DFT results

[r²SCAN+rVV10] clean germanium (001) surface with a 2×1 reconstruction, reaction N (adatom) + Ge (top layer) → N (top layer) + Ge (adatom) (incorporation of an adatom), 2.56 nm² cell (remark: includes a rearrangement of the surface): mean N-host bond distance (N in the surface layer) = 1.92 Å
[r²SCAN+rVV10] H-terminated 4H-SiC(0001), neutral N atom on Si's site, 0.98 nm² cell: mean length of the N atom's bonds to the host (in the top atomic layer, without that site's H) = 1.59 Å
[r²SCAN+rVV10] InP(001) 2×2 surface under H coverage, neutral N atom on P's site, one H on each dimer, 1.39 nm² cell: mean length of the N atom's bonds to the host (in the top atomic layer (a covered site)) = 2.17 Å, mean length of the N atom's bonds to the host (in the top atomic layer (a threefold site next to one anion)) = 2.00 Å, bond length averaged over all bonds from a third-atomic-layer N atom to the host lattice = 2.20 Å, mean length of the N atom's bonds to the host (in the fifth atomic layer) = 2.23 Å, mean length of the N atom's bonds to the host (in the seventh atomic layer) = 2.22 Å, mean length of the N atom's bonds to the host (in the ninth atomic layer) = 2.23 Å
[r²SCAN+rVV10] clean silicon (001) surface with a 2×1 reconstruction, neutral N atom on Si's site, 2.36 nm² cell: mean length of the N atom's bonds to the host (in the ninth atomic layer) = 1.84 Å